DFT results

When a (001)-oriented surface of orthorhombic platinum silicide (slab thickness = 8.9 Å) is calculated with LDA (remark: doubtful: it includes the strain energy of another functional's geometry), the surface energy per unit area is 1.83 J m-2.
We ran r²SCAN on a (001)-oriented surface of CaNiIn2 intermetallic (Cmcm) (slab thickness = 3.8 Å) and found that its surface energy per unit area is 1.15 J m-2.
When a (001)-oriented surface of potassium copper sulfide KCuS (Pnma) (slab thickness = 6.2 Å) is calculated with HSE, the surface energy per unit area is 0.20 J m-2.
We ran GGA-PBEsol on a (11-20)-oriented surface of B4 magnesium sulfide (slab thickness = 10.1 Å) and found that its surface energy per unit area is 0.61 J m-2.